Simulation summary

crystal, system, functional, remark, C_Q(⁷¹Ga) [MHz]
InGaZnO4 quenched into the amorphous state at 270 K ps⁻¹, "Ga atom (bonded to 4 O; 2.92 Å from the defect) at an O vacancy (charge 0; the missing O was bonded to 2 In and 1 Ga; nearest metals In at 1.0 Å, In at 2.2 Å, Ga at 2.9 Å, Ga at 3.4 Å and Zn at 3.7 Å)", HSE06 on r2SCAN geometries, such values missed their lab check; a learned potential made the glass; the structure isn't a minimum in HSE06, 28.5